First-principles data

According to r2SCAN+rVV10, cobalt(0001) on top of Si-terminated lanthanum oxyorthosilicate (010) (X1 oxyorthosilicate structure) (remark: this method failed a lab check: a work of adhesion's change between two substrates) has a work of separation of 1.02 J/m2, an adhesion energy W$_{ad}$ (capped at twice the metal's surface energy) of 1.02 J/m2 and a θ$_c$ of 127 deg.
According to r2SCAN+rVV10, Cmcm NiB(010) on P-3m1 PtTe2(0001) has a work of separation of 1.08 J/m2, a shortest interatomic distance across the interface of 2.50 Å and a work function difference (NiB minus PtTe$_2$) of 0.68 eV.
According to r2SCAN+rVV10, Ia-3 Lu2O3(110) on Pm-3m LaAlO3(110) has a work of separation of 1.85 J/m2, a shortest interatomic distance across the interface of 2.12 Å and an interfacial dipole of -0.83 eV.
According to r2SCAN+rVV10, the monoclinic hafnium oxide (111)/LaCuO$_2$(01$\bar{1}$2) interface has a work of separation of 1.47 J/m2, a shortest interatomic distance across the interface of 2.06 Å and an interfacial dipole of 1.68 eV.
According to r2SCAN+rVV10, CuZn(110) on Pd2Si(10−11) (Fe2P structure) has a work of separation of 2.71 J/m2, an adhesion energy W$_{ad}$ (capped at twice the metal's surface energy) of 2.71 J/m2, a θ$_c$ of 47 deg and a metal–substrate distance of 1.64 Å.
According to r2SCAN+rVV10, R-3m RbPrSe2(10-14) on Pnnm OsSb2(110) has a work of separation of 0.52 J/m2, a shortest interatomic distance across the interface of 2.74 Å and an interfacial dipole of -0.96 eV.
At the r2SCAN+rVV10 level, P3221 CaIr2P2(0001) on F-43m BP(111)B shows a work of separation of 2.42 J/m2, a shortest interatomic distance across the interface of 2.21 Å and an interfacial dipole of -1.31 eV.
At the r2SCAN+rVV10 level, the dimolybdenum nitride (101)/Pd$_{20}$Te$_7$(11$\bar{2}$0) interface shows a work of separation of 4.12 J/m2, a shortest interatomic distance across the interface of 2.67 Å and a work function difference (Mo$_2$N minus Pd$_{20}$Te$_7$) of -1.28 eV.